Calculated properties

| Formula | Space group | System | Theory | Remark | Result |
|---|---|---|---|---|---|
| cation-codoped polar orthorhombic ZrO2 containing In (3.12% of cation sites) and Nb (3.12% of cation sites) | - | unstressed, one Zr30InNbO64 SQS, +P to −P along the lowest unconstrained path located, 32 f.u. switched | HSE06 on r2SCAN+rVV10 geometries | not checked against measurements | switching barrier 35.2 meV per formula unit |
| bromellite (BeO) | - | vanadium-for-beryllium substitution | DD-RSH-CAM | - | distance from the V atom to its nearest neighbour, O (charge +3) 1.68 Å; displacement of the V atom from the lattice site (charge +3) 0.07 Å; distance from the V atom to its nearest neighbour, O (charge +2) 1.73 Å; displacement of the V atom from the lattice site (charge +2) 0.21 Å; distance from the V atom to its nearest neighbour, O (charge +1) 1.84 Å; displacement of the V atom from the lattice site (charge +1) 0.16 Å |
| Si on the Cu site at the (101)[010] symmetric tilt grain boundary of θ-CuAl2 | - | 1.08 solutes per nm² of boundary | LAK + Landauer transport | the same calculation in r2SCAN missed its lab check on pure metals' clean boundaries; a lower structure of the clean boundary exists; the solute hardly binds there; the solute's site lies off the boundary plane; may not be converged | specific resistance added to the clean boundary's 0.080 fΩ m²; specific resistance 0.756 fΩ m²; mean electron reflection probability 42.0 %; Landauer conductance per area 0.5550 ×10¹⁵ S/m² |
| gas-phase dissociation BMe3(AsH3) → BMe3 + AsH3 | - | - | B2GP-PLYP-D3(BJ)//ωB97X-D3(BJ) | not checked against measurements | bond dissociation energy at 0 K 0.06 eV |
| Ru(0001)-(2×2) with 0.25 ML of O in hcp sites | - | C atom (bonded to 3 H and O) of intact adsorbed MeOH, surface coverage 0.99 nm⁻² | PBEsol ΔSCF on r2SCAN+rVV10 geometries | not checked against measurements | core-level C 1s binding-energy shift (relative to C bonded to 3 H and O in gaseous MeOH, after adding the adsorbate-free surface's work function) -1.02 eV |
| [FeCl(OH)(H2O)4]⁺ in aqueous solution | - | octahedral, spin multiplicity 6 | ωB97M-V/SMD//B3LYP-D4 with no outer waters | - | intrinsic atomic orbital charge on Fe 1.83 e; intrinsic atomic orbital charge on the Cl ligand -0.67 e; mean intrinsic atomic orbital charge per water ligand 0.10 e; intrinsic atomic orbital charge on the hydroxide ligand -0.58 e; intrinsic atomic orbital charge on the most positive H 0.441 e; spin population on Fe 4.26 |
| OH-terminated amorphous HfO2 (6.7 OH/nm²) | - | reaction O-Hf(NMe2)3* + H2O → O-Hf(NMe2)2(OH)* + HNMe2 (co-reactant's ligand exchange; following O-H* + Hf(NMe2)4 → O-Hf(NMe2)3* + HNMe2; the grafted Hf is bonded to one O and one OH of the surface), 1.19 nm² supercell | r2SCAN+rVV10 | one patch of a glass that a learned potential made | length of the new Hf-O bond in the product 2.10 Å |
| ZnGaInO4 | P2/m | complex of a tin-for-gallium substitution and the oxygen self-interstitial, chemically ordered cations, lowest-energy relaxed structure in each charge state | DD-r2SCAN | not checked against measurements | relaxation volume (charge -1, Fermi level at the valence band top) 17.1 Å³; relaxation volume (charge -1, Fermi level at the conduction band bottom) 13.4 Å³; slope of the formation energy with tensile biaxial strain in the (001) plane (charge -1, Fermi level at the valence band top) -306 meV/%; slope of the formation energy with tensile strain under uniaxial stress along [100] (charge -1, Fermi level at the valence band top) -82 meV/% |
| a-Ru35Al65 | - | rapidly cooled from the liquid state | r2SCAN on PBEsol geometries | one sample is partly crystalline; a learned potential made the glass | density of states at the Fermi level 0.35 states/(eV atom) |
| α-PbO2-type TiO2 with 7 Sn for Ti in 8 formula units | - | one quasi-random cell, stress-free | r2SCAN+rVV10 | this method missed its lab check; these methods wrongly put other TiO2 phases below rutile; the α-PbO2-type cell's phonons weren't tested | energy relative to the rutile phase 19.6 meV per formula unit |
| fluorine substituting for oxygen in amorphous indium gallium zinc oxide (In:Ga:Zn = 4:2:3) | - | charge +1, as a fluoride ion, with F bonded to Ga at 1.88 Å, Zn at 2.36 Å, In at 2.47 Å | DFT-r2SCAN | a learned potential made the glass | highest harmonic wavenumber of the defect's atoms, with the host held 408 cm-1; Bader charge of that F -0.79 e |
| (-101) twin boundary in the monoclinic phase of ZrO2 | - | - | DFT-r2SCAN | not checked against measurements | work of separation to the crystal's plain, relaxed faces 2.30 J/m²; work of cleaving the perfect crystal on the boundary's planes 2.97 J/m² |
| WC(0001) surface | P-6m2 | WC-type, 17.0 Å thick slab, relaxed (1×1) surface cell, cleaved between atomic layers 1.42 Å apart, opposite faces C- and W-terminated, topmost C atom of the C-terminated face | DFT-r2SCAN | - | outward displacement from the bulk site -0.27 Å; lateral displacement from the bulk site 0.00 Å; Bader charge -0.91 e; shortest C-W distance 1.999 Å |
| bare wurtzite ZnO(10-10) | - | N atom (in C9H24HfN3; bonded to 2 C and Hf, and to Zn of the surface; one of 2 alike) of the adsorbed product of the step Hf(NEtMe)4 → Hf(NEtMe)3* + NEtMe*, coverage 0.75 per nm² | HSE06 ΔSCF on r2SCAN+rVV10 geometries | not checked against measurements; the product may have lower forms | core-level N 1s binding-energy shift (relative to N bonded to 2 C and Hf in gaseous Hf(NEtMe)4) 0.70 eV |
| a-Si3N4 slab terminated by NH2 (4.3 nm⁻²) and NH (4.3 nm⁻²) | - | inhibitor layer of methanesulfonic acid (bound by MeSO3H + NH2* → CH3SO3* + NH3), surface cell area 1.16 nm² | r2SCAN+rVV10 | this method missed its lab check on layers' densities and losses; one patch of a glass that a learned potential made; the slab has a lower form | reaction energy per added molecule (from 0 to 0.9 per nm²) -1.12 eV; reaction energy per added molecule (from 0.9 to 1.7 per nm²) -1.02 eV; reaction energy per added molecule (from 1.7 to 2.6 per nm²) -0.85 eV; reaction energy per added molecule (from 2.6 to 3.4 per nm²) -0.85 eV; reaction energy per added molecule (from 3.4 to 4.3 per nm²) -0.06 eV |
| Pt3Ca5 | I4/mcm | crystal structure from r2SCAN | r2SCAN with spin–orbit coupling | - | mean Fermi velocity 4.68 ×10⁵ m/s |